Calculated properties

Task: estimate the detailed balance with unit sticking on rev-vdW-DF2 result for [Al(N(CH3)2)2(Me-amd)] adsorbed on a (110)-oriented CoAl substrate with a mixed Al/Co terminating layer (Me-amd: N,N'-dimethylacetamidinate) (remark: this method missed its lab check on binding energies).
Answer: base-10 logarithm of the desorption rate constant in s⁻¹ at 200 °C -0.8